First-principles data

interstitial H near the interface of amorphous Al2O3 on ZnO(11-20) (in ZnO, 2.3 Å from interface 1, +1 charge state attached to 1 O, -1 charge state attached to 2 Zn) was studied in HSE (remark: one site in one model; one charge is only metastable; this method missed its lab check; includes rebonding), where its ET,vert(0→+1) − EV(ZnO) equals -0.07 eV, its E_rel (q: 0 → +1, after the vertical transition) equals 5.34 eV and its mass-weighted displacement ΔQ between charge states +1 and 0 equals 6.8 amu^½ Å.